First-principles data

aluminium chloride (space group C2/m, monoclinic), isolated sheet, number of layers: 3 by PBE0@PBE -> valence band maximum below the vacuum level 9.17 eV
WMo5 (space group P2/m, monoclinic), (100) facet, 5.4 Å slab by PBE -> DOS within ~0.2 eV of EF 1.198 states/eV per atom